rev-vdW-DF2 predicts that the reaction ZrCp2Cl* → ZrCp2* + Cl* on Si-terminated ZrSi2(021) (axes c < a < b) (remark: this method puts whole depositions too far uphill) has a reaction energy (each species adsorbed separately) of -0.44 eV. rev-vdW-DF2//r²SCAN+rVV10 gives the etch step *Ga + *NH2 + HCl(g) → *Ga-Cl + NH3(g) (HCl turning NH2 into NH3) on GaN(10-10), with one NH2 on each top Ga and one H on each top N (0.99 nm² cell) (remark: not checked against measurements) a reaction energy (from the separated reactants to the separated products) of -0.93 eV and a reaction energy (from the separated reactants to the separated products, at the best site found) of -1.09 eV. optB88-vdW//rev-vdW-DF2 predicts that Ru(CH3C(CH2)CH3)Cl(CO)3* → RuCl(CO)3* + CH3C(CH2)CH3* on the Al/Ru-terminated RuAl(110) surface (remark: this method puts whole depositions too far uphill; a ligand is bound by another atom than usual) has a reaction energy (each species adsorbed separately) of -0.12 eV. PBE0-D3(BJ) on r²SCAN+rVV10 geometries predicts that the reaction Ga-O + H2S → Ga-SH + H-O of one molecule with one Ga-O bond in vitreous Ga2O3 (averaged over 3 representative bonds) (remark: the same calculation in r2SCAN+rVV10 missed its lab check on reaction energies; a learned potential made the glass; the search is unsure in glasses with a metal; many such bonds gave no path; at some sites the attacked bond doesn't fully break; at some sites it includes a lasting rearrangement of the glass) has a reaction energy (from the free gas and the empty glass, negative if favourable) of 1.27 eV. r²SCAN+rVV10 gives the etch step (*O)SiF3 + CF3(g) → *O• + SiF3(CF3)(g) (CF3• breaking the last Si-O back bond, from the Si side; once the site has reacted with 2 HF) on non-crystalline SiO2 with 4.1 F atoms per square nanometre (bonded neighbors of one Si in the initial state: F (1.56 Å), F (1.57 Å), F (1.57 Å), O (1.60 Å), lateral cell area 1.45 nm²) (remark: not checked against measurements; one patch of a glass that a learned potential made; one site of one small amorphous model; other bonds change too; the surface is metastable, as it has a lower form) a reaction energy (from the separated reactants to the separated products) of 2.98 eV, a reaction energy (from the separated reactants to the adsorbed products, before desorption) of 2.41 eV and a desorption energy of the gaseous product of 0.57 eV. HSE06-D3(BJ)//r²SCAN+rVV10 predicts that the reaction Sn (adatom) + Si (top layer) → Sn (top layer) + Si (adatom) (an adatom's exchange into the top layer) on clean Si0.5Ge0.5(001)-2×1, strained to the lattice of Si (−2.0%) (2.36 nm² cell) (remark: not checked against measurements; one random arrangement of the alloy) has a reaction energy of 0.79 eV and a reaction energy (to the product, at the best site found) of 0.49 eV. rev-vdW-DF2 gives the surface step SiH3N(CH3)2* → N(CH3)2* + SiH3* on Si-terminated C54-TiSi2(111) with a preadsorbed Si coverage of 8.8 nm⁻² (surface cell area 1.36 nm²) (remark: not checked against measurements) a reaction energy (each species adsorbed separately) of -0.21 eV. r²SCAN+rVV10 gives the reaction Hf-O + H2S → Hf-SH + H-O of one molecule with one Hf-O bond in vitreous HfO2 (a single typical 2.01 Å bond between the attacked Hf (bound to 5 O) and the leaving O (bound to 3 Hf, angles to the bond 104° and 137°)) (remark: this method missed its lab check on reaction energies; a learned potential made the glass; other bonds change too; the search is unsure in glasses with a metal; the attacked bond doesn't fully break) a reaction energy (from the free gas and the empty glass, negative if favourable) of 2.39 eV. r²SCAN+rVV10//rev-vdW-DF2 gives the reaction HCOOH* → COOH* + H* on Mo(110) precovered with 2.7 CH2CHCH2 per nm² (1.12 nm² cell) (remark: not checked against measurements) a reaction energy (each species adsorbed separately) of -0.64 eV. r²SCAN+rVV10 gives the reaction SiH3* → SiH2* + H* (decomposition of an adsorbed fragment; the group's H moves to a surface Al atom that is two bonds from its site, and its Si atom bonds to a surface As atom that is three or more bonds from its site) at two bonded surface atoms (Al-SiH3 and As-H) on (110) surface of AlAs, otherwise clean (1.36 nm² supercell) (remark: not checked against measurements) a reaction energy of 0.04 eV and a reaction energy (to the product, at the best site found) of -0.12 eV. rev-vdW-DF2//r²SCAN+rVV10 predicts that the etch step (*Si)(*SiH)2Si(OH) + H2O2(g) → (*Si)(*SiH)Si(OH)2 + *SiH(OH) (H2O2 breaking the Si-Si chain bond) on Si(110), with one H on each top Si atom (1.25 nm² cell) (remark: not checked against measurements) has a reaction energy (from the separated reactants to the product) of -3.84 eV. rev-vdW-DF2 gives the reaction Cu(dmap)* → Cu* + dmap* on Al/Cu-terminated η2-CuAl(001) (axes b < c < a) (dmap: 1-dimethylamino-2-propoxide) (remark: this method puts whole depositions too far uphill) a reaction energy (each species adsorbed separately) of 0.02 eV. optB88-vdW//rev-vdW-DF2 predicts that the reaction SiH3CH3* → CH3* + SiH3* on Si-terminated IrSi(011) (axes b < a < c) precovered with 4.4 PF3 per nm² (surface cell area 1.57 nm²) (remark: not checked against measurements; an adsorbed state may be short-lived) has a reaction energy (each species adsorbed separately) of -0.31 eV. HSE06-D3(BJ)//r²SCAN+rVV10 gives the reaction GeCl3* + H* → GeCl2* + HCl(g) (elimination from an adsorbed fragment; the group's Cl leaves with the other site's H) at neighbouring atoms of two dimers in one row (Ge-GeCl3 and Ge-H) on (2×1)-reconstructed Si(001) slab with the remaining surface sites capped by H atoms (2.36 nm² supercell) (remark: not checked against measurements) a reaction energy (to the separated products, at the best site found) of 1.44 eV. RPBE//rev-vdW-DF2 gives the O-transfer step from adsorbed CHC(O)O to the Ir(100) surface, CHC(O)O* → CHCO* + O* (remark: not checked against measurements) a reaction energy (each species adsorbed separately) of 0.11 eV. rev-vdW-DF2//r²SCAN+rVV10 gives the reaction C2H5* → H* + C2H4(g) (β-hydride elimination; the group's β H atom goes to a surface As atom that is bonded to its site) at a threefold atom at the trench's edge and the dimer atom that it bears (In-C2H5 and bare As) on β2(2×4) reconstruction of otherwise bare InAs(001) (2.96 nm² surface cell) (remark: not checked against measurements) a reaction energy (to the separated products) of 0.93 eV, a reaction energy (to the adsorbed products, before desorption) of 0.78 eV and a desorption energy of the gaseous product of 0.15 eV. optB88-vdW//rev-vdW-DF2 gives the reaction SiH3Cl* → SiH2Cl* + H* on Ni/Si-terminated NiSi(111) precovered with 6.9 Cl per nm² (1.16 nm² cell) (remark: not checked against measurements; the layer rearranges into a higher form than its reference, and a lower one may exist) a reaction energy (each species adsorbed separately) of 0.12 eV. r²SCAN+rVV10//rev-vdW-DF2 gives the elementary step HCOOH* → HCOO* + H* on the Ru(10-15) surface precovered by 1.2 chd nm⁻² (1.69 nm² cell, chd: 1,3-cyclohexadiene) (remark: not checked against measurements) a reaction energy (each species adsorbed separately) of -1.34 eV. rev-vdW-DF2 on r²SCAN+rVV10 geometries gives the reaction Se-Se + H2 → Se-H + H-Se of one molecule with one Se-Se bond in vitreous As2Se3 (one bond chosen as typical (2.36 Å), attacked Se coordinated by 1 Se and 1 As, leaving Se by 1 Se and 1 As, angle to the bond 97°) (remark: the same calculation in r2SCAN+rVV10 missed its lab check on reaction energies; a learned potential made the glass) a reaction energy (from the free gas and the empty glass, negative if favourable) of 0.28 eV. r²SCAN+rVV10//rev-vdW-DF2 predicts that the reaction Ta((CH3)3CN)(N(CH3)2)3(NH2)* + H* → Ta((CH3)3CN)(N(CH3)2)2(NH2)* + HN(CH3)2* on N-terminated ε-TaN(10-11) (remark: this method puts whole depositions too far uphill) has a reaction energy (each species adsorbed separately) of -1.12 eV. PBE0-D3(BJ) on r²SCAN+rVV10 geometries predicts that the reaction Zn-O + H2 → Zn-H + H-O of one molecule with one Zn-O bond in vitreous InGaZnO4 (averaged over 3 representative bonds) (remark: the same calculation in r2SCAN+rVV10 missed its lab check on reaction energies; a learned potential made the glass; the search is unsure in glasses with a metal; reducing the cations instead may be far more favourable) has a reaction energy (from the free gas and the empty glass, negative if favourable) of 1.17 eV. RPBE//rev-vdW-DF2 predicts that the surface reaction HCOOH* → HCO* + OH* on Rh(111) precovered with 1.3 (Cp)/nm² (surface cell area 1.57 nm²) (remark: not checked against measurements) has a reaction energy (each species adsorbed separately) of 0.28 eV. rev-vdW-DF2 gives HCHO* → HCO* + H* on Al/Cu-terminated θ-CuAl2(101) (remark: not checked against measurements; the surface itself rearranges) a reaction energy (each species adsorbed separately) of 0.54 eV. optB88-vdW//rev-vdW-DF2 predicts that MoBr4* + SiI3* → MoBr3* + SiBrI3* over the Mo/Si-terminated (110) surface of the tetragonal polymorph of MoSi2 (remark: this method puts whole depositions too far uphill) has a reaction energy (each species adsorbed separately) of 0.95 eV.